| Crystal | System | Theory | Remark | Mean N-Ni ICOHP for added N bonded to 2 Ni and 2 Si [eV] | Mean N–Ni BO from ICOBI for added N bound to 2 Ni and 2 Si | Average ICOHP per N–Si bond, added N bound to 2 Ni and 2 Si [eV] | Mean N-Si bond order ICOBI for added N bonded to 2 Ni and 2 Si |
|---|---|---|---|---|---|---|---|
| (010) face of orthorhombic NiSi (Pnma, b shortest), initially bare, with nitrogen adsorbed at an areal density of 0.9 atoms nm⁻² | 1.13 nm² surface cell | r2SCAN+rVV10 | a rebuilt layer, which a real surface needn't reach; from a provisional projection; the starting surface has a lower form | -1.48 | 0.21 | -8.54 | 0.94 |